DFT results

When Fe3Au5 [P2/m] is calculated with DFT-PBEsol (remark: not the ground state), the average distance from the Au site to its 12 nearest neighbors is 2.827 angstrom.
We ran DFT-PBEsol on monoclinic Ni3PtAu2Cu9 [Cm] and found that its average distance from the Au site to its 12 nearest neighbors is 2.661 angstrom.
When monoclinic Ir2AuCu21 [P2/m] is calculated with DFT-r2SCAN, the average distance from the Au site to its 12 nearest neighbors is 2.637 angstrom.
We ran DFT-r2SCAN on monoclinic TaAu6Ni2 [C2/m] and found that its average distance from the Au site to its 12 nearest neighbors is 2.851 angstrom.
When monoclinic WCo4Au4 [Cm] is calculated with DFT-PBEsol, the average distance from the Au site to its 12 nearest neighbors is 2.767 angstrom.
When monoclinic Au7Al3 [C2/m] is calculated with DFT-r2SCAN, the average distance from the Au site to its 12 nearest neighbors is 2.955 angstrom.
We ran DFT-PBEsol on monoclinic Au4Ni3 [Cm] and found that its average distance from the Au site to its 12 nearest neighbors is 2.747 angstrom.